First-principles data

Task: estimate the Boltzmann equation in PET-MAD, on a structure that the potential relaxed and DFT didn't result for cubic NeIr4P12 (space group Im-3, cubic) (temperature: 300).
Answer: mean relative phonon linewidth at 300 K (BTE, machine-learning potential) 0.6 % and 4-phonon scattering normalised by total scattering for heat-transporting modes at 300 K (phonon Boltzmann equation, MLFF) 4 %